Calculated properties

baddeleyite-type HfO2, pair made of a substitutional Nb impurity at the Hf site and an O vacancy defect, charge +2, spin 1/2, on the O site with 3 Hf at a mean 2.08 Å, about C1 symmetry, nucleus: Nb with 6 O at 1.92 to 2.24 Å, part of the defect and with the most spin by r2SCAN on HSE06 geometries (remark: transition-metal guests' couplings missed their lab check; much of the isotropic part may be the PAW potential's error; the PAW potential put a test molecule's isotropic part far off; the orbital term is left out, and may be large; in a test radical the isotropic part was over 25% off the all-electron value) -> isotropic part of the ⁹³Nb hyperfine tensor 137 MHz
Si–Si bond oxidation by H2O2 in the presence of HF in water (SiH(SiH3)F-SiH3 cluster model of Si), 3 extra explicit H2O, preassociated etchant at 1 mol/L, multistep oxidation by r2SCAN-D4/SMD//B3LYP-D4 (remark: this method missed its lab check) -> activation free energy at 25 °C (largest rise from the reactants or any earlier minimum) 46.2 kJ mol⁻¹, log10 k (Eyring, per bond, k in s⁻¹, 25 °C, 1 M preassociated etchant) 4.7
monoclinic InGaZnO4 [P2/m], pair made of a substitutional Sn impurity at the Ga site and an In vacancy defect, cation-ordered structure, In site coordinated by 6 O, average distance 2.19 Å, total magnetic moment 2 μB for q = 0 and 1 μB for q = -1 by DD-r2SCAN (remark: one charge is never the lowest (negative U); the same atoms are lower as another defect; such barriers missed their lab check, and real ones can be far lower) -> Marcus activation energy for electron capture by the defect in charge state 0 0.26 eV, Marcus-theory energy barrier to hole capture, initial charge -1 0.05 eV
As monovacancy near the interface of Al2O3-capped, In-terminated InAs(001), 2.0 Å into the InAs from interface 1, the upper cation-terminated (001) face of InAs against Al2O3, site bonded to 4 In by HSE06 hybrid DFT (remark: one site in one model; one charge is only metastable; includes a wider rearrangement of the stack; the defect moves or rebonds away from this site; not converged with the cell's size; this method missed its lab check) -> -1/-3 trap level above the valence band edge of amorphous Al2O3 3.84 eV, thermodynamic transition level (-1/-3), energy below the conduction band minimum of amorphous Al2O3 1.59 eV
Bi atom inserted into amorphous Ta4N5, relaxed from the largest voids, site-averaged by r2SCAN meta-GGA (remark: this method missed its lab check; a learned potential made the glass; an estimate, as the glass settled further at some sites; single hops understate the barrier to diffusion) -> solution energy at the transition state of the lowest-barrier hop (bulk Bi reference) 5.56 eV
monoclinic HfO2 (P21/c) with uncompensated O vacancies on 3.12% of O sites, lattice-matched to the (001) plane of the polar phase at -2% biaxial strain, in its own lowest-energy orientation, Hf32O62 supercell by DFT-LDA (remark: not checked against measurements) -> energy relative to the polar orthorhombic Pca2_1 film -34.1 meV per formula unit
hydrogenated amorphous silicon carbonitride (SiCN:H) with 21% H (modelled as Si46N32C26H28), reaction Si-H + H2 → Si-H + H2 of one molecule with one Si-H bond, at one 1.46 Å bond picked as typical, with the attacked Si bonded to 1 H and 3 N, and the leaving H to 1 Si by r2SCAN+rVV10 (remark: the glass is a bond-switching model; this glass's gap and easiest reactions may be those of defects) -> zero-point vibrational energy correction for the pre-reactive complex with respect to the separated molecule and glass 0.11 eV
periclase (MgO), pair made of a substitutional Ga impurity at the Mg site and a substitutional Li impurity at the Mg site, defect charge of 0 by r2SCAN meta-GGA (remark: such values missed their lab check, which had only other elements) -> Mg 2p binding-energy shift from the defect-free crystal in the initial-state approximation (average of 3 atoms 3.9 Å from the defect center) -0.14 eV, initial-state shift in Mg 2p core-electron binding energy (ΔCEBE) from its perfect-crystal value, for a single atom 4.4 Å from the defect center -0.12 eV
triclinic ordered GeSe0.25S0.75 [P-1], substitutional Y impurity at the Ge site, chemically ordered alloy, 2i site, 3 S neighbors, mean bond length 2.44 Å by r2SCAN+rVV10 -> shortest Y–S bond length, q = +1 2.75 Å, off-center distance of the Y dopant, charge state +1 0.48 Å
tetragonal MoSi2 [I4/mmm], free-standing 2.94 nm thick (110) film, 13 layers of atoms, upper face decorated with ordered oxygen adatoms (5.6 nm⁻²), J ∥ [1-1-1], T = 300 K by RPBE on rescaled r2SCAN geometries (remark: not checked against measurements) -> ballistic conductance per unit width at E − E_F = -0.2 eV 6.36 G₀/nm, ballistic conductance per unit width at E − E_F = -0.1 eV 6.09 G₀/nm, ballistic conductance per unit width at E − E_F = +0.1 eV 9.11 G₀/nm, ballistic conductance per unit width at E − E_F = +0.2 eV 9.48 G₀/nm
zinc-blende GaP [F-43m], vacancy of P next to interstitial H, charge +2, atom: P with 4 Ga at 2.30 to 2.41 Å, 3.9 Å from the defect by r2SCAN ΔSCF (remark: such values missed their lab check, which had only other elements; one k-point can split like atoms by about 0.3 eV) -> P 2p BE shift vs. pristine crystal 0.74 eV, initial-state P 2p binding-energy shift with respect to the pristine crystal 0.76 eV, final-state contribution to the P 2p core-level shift relative to the perfect crystal -0.02 eV
a shorted capacitor of polar (Pca21) Hf0.5Zr0.5O2 (001) between W(110) electrodes, 8 cation planes thick, ordered alloy, bcc W strained to fit the film, abrupt single-domain model, polarization counted from cubic fluorite, polarized from bottom to top, with one added H atom between cation planes 6 and 7 from the bottom, one per 79 Å², neutral cell, planes counted from the interface that the polarization points away from by r2SCAN+rVV10 (remark: not checked against measurements) -> change in band position relative to the Fermi level in cation plane 1 on introducing the defect -0.05 eV, change in band position relative to the Fermi level in cation plane 2 on introducing the defect -0.13 eV, change in band position relative to the Fermi level in cation plane 3 on introducing the defect -0.19 eV, change in band position relative to the Fermi level in cation plane 4 on introducing the defect -0.26 eV, change in band position relative to the Fermi level in cation plane 5 on introducing the defect -0.33 eV, change in band position relative to the Fermi level in cation plane 6 on introducing the defect -0.40 eV
the aqueous cleavage of the Si-Si bond of Si(OH)3-SiH(SiH3)2 (a cluster model of silicon) by water, 3 further explicit waters, in pure water, an alternative to the lowest path found, associative path by LC-ωPBE-D3(BJ)/SMD//B3LYP-D4 (remark: this method missed its lab check) -> activation free energy at 25 °C (largest rise from the reactants or any earlier minimum) 103.6 kJ mol⁻¹
amorphous In2O3, O atom (bonded to 3 In; 3.62 Å from the defect) at interstitial H (charge -1; as H on metal; nearest metals In at 1.9 Å, In at 2.0 Å, In at 2.9 Å, In at 3.3 Å and In at 3.4 Å) by LAK on r2SCAN geometries (remark: such values missed their lab check; a learned potential made the glass; the structure isn't a minimum in HSE06; usually not the lowest form at this charge) -> ¹⁷O quadrupole coupling C_Q (eQV_zz/h) 4.98 MHz
amorphous oxide of Ga and Zn in the atomic ratio 1:1, O atom (bonded to 2 Ga and 1 Zn at 1.84 to 1.96 Å), quenched structure 5, no defects by r2SCAN meta-GGA (remark: such values missed their lab check; a learned potential made the glass) -> ¹⁷O quadrupole coupling C_Q (eQV_zz/h) 4.33 MHz, quadrupolar asymmetry parameter η_Q 0.66
gas-phase protolysis Ru(EtCp)(dmpd) + HI → Ru(dmpd)I + EtCpH, EtCpH: 1-ethylcyclopentadiene, dmpd: 2,4-dimethylpentadienyl by ωB97X-D3(BJ) (remark: a structure keeps a stray imaginary mode) -> ΔS‡ (298 K, 1 bar, singlet path, vs. separated reactants) -140.7 J/(mol K), zero-point energy correction to the activation enthalpy from separated reactants (singlet pathway) -2.5 kJ mol⁻¹
single In adatom on the W(100) surface by r2SCAN+rVV10 (remark: the program warned about an electronic state; the slab's magnetism may be an artefact) -> nearest-neighbor W distance at the saddle point of the minimum-barrier hop 2.78 Å, height above the topmost atom of the clean surface at the saddle point of the lowest-barrier hop 2.10 Å, Bader charge in the transition state (TS) of the easiest hop 0.02 e, abs(m_s) of the adatom from Hirshfeld partitioning, saddle point of the lowest-barrier hop 0.01 μB
Hf(NMe2)4 adsorbed on fluorinated monoclinic ZrO2(001), with 7.5 bridging F per nm², molecular adsorbate, areal density 0.93 nm⁻² by HSE06-D3//r2SCAN+rVV10 (remark: not checked against measurements) -> energy of adsorption, negative when adsorption is favorable -3.39 eV
•N≡Ga3 dangling bond with the N replaced by Se, near the interface of Si3N4 on polar-face Al0.25Ga0.75N, 1.0 Å into the Al0.25Ga0.75N from its (000-1) nitrogen-face interface with Si3N4 (interface 2) by HSE06 hybrid DFT (remark: one site in one model) -> spin-only total magnetic moment of the supercell, charge state 0 0.00 μB, shortest bond distance from the Se atom, to a neighbouring Ga, charge state 0 2.299 Å, IAO partial charge on Se (charge state 0) -0.02 e
amorphous oxide with a metal composition of In:Ga:Zn = 5:1:6, In atom (bonded to 5 O at 2.05 to 2.17 Å), quenched structure 5, no defects by HSE06 on r2SCAN geometries (remark: such values missed their lab check, which had only other elements; a learned potential made the glass) -> indium-115 quadrupolar coupling C_Q 218 MHz
Mo/Au(111) (single adatom, 1.5% biaxial compression) by transition-state theory on PBEsol with r2SCAN+rVV10's prefactor (remark: not checked against measurements; the adatom is metastable, as it's lower once it enters or rearranges the surface; only a scale, as the barrier is under 3 kT) -> rate constant k_hop(25 °C) per path, easiest direction 1.3e+11 s⁻¹, rate constant k_hop(100 °C) per path, easiest direction 2.2e+11 s⁻¹, rate constant k_hop(250 °C) per path, easiest direction 3.9e+11 s⁻¹, rate constant k_hop(400 °C) per path, easiest direction 5.4e+11 s⁻¹
hydrogen at an interstitial site near the junction of orthorhombic-phase HfO2(100) and amorphous SiO2, depth of 1.8 Å in amorphous SiO2 from interface 1, 1 O neighbor(s) in charge state +1, 1 Si neighbor(s) in charge state -1 by HSE06 hybrid DFT (remark: one site in one model; a metastable level; the H stays a proton, with its electrons on the stack's own atoms; this method missed its lab check; includes rebonding) -> Franck–Condon level for the 0 → -1 charge change, measured up from the VBM of orthorhombic HfO2 6.05 eV, lattice relaxation energy following the vertical 0 → -1 transition 3.75 eV, configuration-coordinate difference ΔQ between the 0 and -1 charge states 9.7 amu^½ Å
amorphous SrTiO3, reaction Ti-O + HCl → Ti-Cl + H-O of one molecule with one Ti-O bond, at one 1.78 Å bond picked for a low product, with the attacked Ti bonded to 4 O, and the leaving O to 1 Ti and 3 Sr at angles of 91°, 107° and 148° to the bond by r2SCAN+rVV10 (remark: a learned potential made the glass; other bonds change too; the molecule falls apart with no barrier; the attacked bond doesn't fully break; includes a lasting rearrangement of the glass) -> change in zero-point energy on reaction (from the free molecule and the empty glass) 0.16 eV
CHC(O)CCHO* → CHCC(CH)O* + O* on Ir(100) by optB88-vdW//rev-vdW-DF2 (remark: the same calculation in rev-vdW-DF2 missed its lab check; the barrier may be too low, as DFT didn't follow the whole path) -> E_a from the adsorbed reactant 1.06 eV